Calculated properties

C54 titanium disilicide, (001) plane strained biaxially by -1.2%
functional: r²SCAN
remark: without LO-TO splitting
top zone-centre optical mode: 443 cm-1

SnSi₅ (P3m1)
functional: GGA-PBEsol
remark: without LO-TO splitting
top zone-centre optical mode: 482 cm-1